| Formula | Space group | System | Theory | Result |
|---|---|---|---|---|
| Pd5Ni | No. 123 | - | DFT-PBEsol | minimum optical phonon frequency ω_min at the Γ point (imaginary modes negative) 78.71 cm^-1 |
| ErAu4 | No. 87 | (110) slab, 9.4 Å thick layer | DFT-r2SCAN | density of electronic states g(E) within roughly 0.2 eV on either side of the Fermi level 0.808 states/eV per atom; spin polarization near EF -60.08 %; largest local spin magnetic moment μ_spin 2.882 Bohr magnetons |
| Sr2Zn5Sn3 | No. 35 | Ba at the Sr position (Ba(Sr)) (next to 4 Sn and 12 Zn), substituted fraction x = 1/6 | HISS | density of electronic states g(E) within roughly 0.4 eV on either side of the Fermi level 0.221 states/eV per atom |
| Al2Si2SO5 | Cm | - | Hartree-Fock | computed E_gap 13.02 eV |